Calculated properties

SCAN+rVV10 gives Al3GaSe2S2 in Pm an electron effective mass of 0.45 m_0.
DFT (r2SCAN) predicts that Al2PSb in P3m1 (uniaxial strain ∥ [11-20]: -3%) has a wavenumber of the lowest-lying optical phonon at the Brillouin zone centre (negative if imaginary) of 73.47 cm⁻¹, an isotropic average of the lattice thermal conductivity tensor at 300 K of 36.29 W m⁻¹ K⁻¹, a κ_lat ⊥ c at 300 K of 41.87 W m⁻¹ K⁻¹, a lattice thermal conductivity κL along c at 300 K of 25.12 W m⁻¹ K⁻¹ and an orientation-averaged phonon thermal conductivity at 300 K for isotopically pure material of 37.15 W m⁻¹ K⁻¹.
revTPSS predicts that Hf2OS in P63/mmc has a mean atomic volume of 14.0 Å3/atom.
PET-OMat-S (machine-learned potential) gives CdZn2SeTeS in Cm an arithmetic mean of the Voigt and Reuss shear moduli of 21.10 GPa, an E_VRH of 55.31 GPa, a Poisson's ratio from the Hill-averaged bulk and shear moduli of 0.310, a longitudinal sound velocity vl (polycrystalline) of 3.893 km/s, a polycrystalline shear wave velocity of 2.041 km/s and a Debye temperature from elastic wave velocities of 228.5 K.
DFT (LDA) predicts that ScGa2 in P6/mmm has an average DOS within approximately ±0.2 eV of the Fermi level of 0.396 states/eV per atom and an avg. Fermi velocity vF of 5.578 10⁵ m/s.
DFT (PBEsol) predicts that BeCd2Te3 in P3m1 (+1.2% isotropic strain within the (0001) plane) has an E_strain of 1.987 meV per atom and an average in-plane stress (tensile positive) of 0.875 GPa.
Buckingham (force field) predicts that anatase TiO2 in I41/amd (+1.6% biaxial strain in the (001) plane, other dimensions held) has an E_strain of 8.976 meV per atom and an average in-plane stress (tensile positive) of 7.539 GPa.
BEEF-vdW gives MoCo in P4/mmm (+2% isotropic strain within the (001) plane) (remark: without LO-TO splitting) a highest phonon wavenumber at q = 0 (without LO–TO splitting) of 223 cm⁻¹.
DFT (PBEsol) gives Sn3Si2Ge4C3 in Cm a mean atomic volume of 18.7 Å3/atom.
DFT (PBEsol) predicts that HgSn4S5 in R-3m (in the unit cell of PbSn4S5) has a wavenumber of the lowest-lying optical phonon at the Brillouin zone centre (negative if imaginary) of -38.09 cm⁻¹.
DFT (r2SCAN) predicts that TiWVC3 in P3m1 (+1% isotropic strain within the (10-10) plane) (remark: without LO-TO splitting) has a highest phonon wavenumber at q = 0 (without LO–TO splitting) of 671 cm⁻¹.
HISS predicts that Ba2GaNbO6 in Fm-3m (+3% isotropic strain within the (111) plane) has a calculated energy band gap of 5.24 eV.
MACE-MPA-0 (machine-learned potential) gives Ba2Pt3 in R-3m a mean atomic volume of 29.1 Å3/atom.
M06-SX gives Ta2Pb in I4/mmm (-1.2% biaxial strain in the (110) plane) a calculated energy band gap of 0.00 eV.
PET-OMAD-S (machine-learned potential) predicts that BaPtCu4 in P-6m2 has a ΔHf of -0.13 eV per atom.
MACE-MPA-0+D3(BJ) (machine-learned potential) predicts that AcInSe2 in P21/m has a wavenumber of the lowest-lying optical phonon at the Brillouin zone centre (negative if imaginary) of 51.11 cm⁻¹.
hybrid DFT (HSE06) gives ZrPbO4 in I-4m2 (in the unit cell of ZrSnO4) a calculated smallest valence-to-conduction band gap at the same k-point of 4.047 eV.
r²SCAN+D3(BJ)-ATM predicts that AgSb3 in R-3m has a mean atomic volume of 25.9 Å3/atom.
DFT (PBEsol) gives MgZnSe2 in R-3m (+2% biaxial strain in the (0001) plane) a cell length a of 3.871 Å, a unit-cell parameter c of 18.35 Å, a mass density of 5.180 g/cm³, a mean nearest-neighbour distance of 2.691 Å, a shortest Mg–neighbor distance in the first coordination shell of 2.744 Å and a distance from Mg to its farthest first-shell neighbor of 2.744 Å.
DFT (r2SCAN) gives Na2In2Se3Te in C2 a ΔHf of -0.94 eV per atom.
DFT (PBEsol) gives Ta2ZrV2N5 in P3m1 (in the unit cell of Ta2NbV2N5) an ab-plane electron-phonon resistivity at 300 K of 18.87 μΩ·cm, a phonon resistivity ρph parallel to c at T = 300 K of 149.9 μΩ·cm, a λep of 0.238 and a conduction-electron mean free path at 300 K of 15.94 nm.
evGW0@r²SCAN gives MgAlGaO4 in Imma a calculated energy band gap of 6.41 eV.
DFT (PBEsol) gives Ba2MgCu in R3m a mean atomic volume of 39.1 Å3/atom.
DFT (PBEsol) predicts that KBaSb in P4/nmm (remark: without LO-TO splitting) has a highest phonon wavenumber at q = 0 (without LO–TO splitting) of 118 cm⁻¹.